Calculated properties

GGA-PBEsol predicts that Ga at the Au position (GaAu) (site 3 of 4) in PdAu9Ag2 (P4/mmm, No. 123) (1-in-36 replacement) has a substitution energy E_sub of -0.3 eV.
r²SCAN+D3(BJ) predicts that a neutral Mo vacancy defect (VMo) in MoRu4Al3 (P4/mmm, No. 123) (relative to the pure elements, supercell of 32 atoms) has an energy of formation of 4.2 eV.
HSE predicts that Hf at the Ca position (HfCa) in CaAg2Sn (Pmmn, No. 59) (1-in-8 replacement) has a substitution energy E_sub of 1.8 eV.
r²SCAN+D4 predicts that the (110) surface of Sr2CdPAs (Cmc21) (12.6 Å film) has a valence band maximum below the vacuum level of 2.8 eV.
HSE gives Cd substituting for Zn in CaZnAl (C2/m) (1 in 12) a substitution energy E_sub of 0.0 eV.
r²SCAN+SOC predicts that K2HgGeSe4 (I-42m, No. 121) (remark: doubtful: it includes the strain energy of another functional's geometry) has a formation energy of -0.8 eV per atom.
MACE-MPA-0 (machine-learned potential) gives a neutral Sc antisite on the Y site (ScY) (site 2 of 2) in Y3Sc2AlN6 (C2/m, No. 12) (relative to the pure elements, supercell of 36 atoms) an energy of formation of -0.6 eV.
optB88-vdW predicts that Cl substituting for Se (next to 3 Cu and 1 Ge) in orthorhombic Cu2GeSe3 (Imm2) (1 in 15) (remark: doubtful: it includes the strain energy of another functional's geometry) has a substitution energy E_sub of -0.5 eV.
MACE-MPA-0 (machine-learned potential) predicts that CrAl12 (Im-3, No. 204) has a formation energy of -0.1 eV per atom.
GGA-PBEsol predicts that Ga at the Sn position (GaSn) (site 3 of 3) in ordered SnSSe0.75Te0.25 (Cm, No. 8) (1-in-8 replacement) has a substitution energy E_sub of 0.3 eV.
MACE-MPA-0 (machine-learned potential) predicts that a neutral O vacancy (site 6 of 6) in Mg2CuTeO6 (P1) (30-atom cell, from the pure elements) (remark: doubtful) has an energy of formation of 2.5 eV.
TASK predicts that LuTaO4 (lutetium orthotantalate) (I41/a, No. 88) has a median photon energy of the optical transitions of 10.35 eV.
HSE predicts that LaY5Al4 (P4/mmm, No. 123) has a N(E) within ~0.2 eV of E_F of 0.482 states/eV per atom.
MACE-MPA-0 (machine-learned potential) gives a neutral Au-on-Sb antisite in SrAu4Sb (F-43m) (24-atom cell, from the pure elements) an energy of formation of 0.0 eV.
BEEF-vdW predicts that Fe substituting for Pt in Ir3Pt (P4/mmm) (1 in 8) has a substitution energy E_sub of -0.5 eV.
r²SCAN predicts that the (110) surface of IrRhIn2 (Fm-3m) (6.8 Å film) has a work function of 4.7 eV.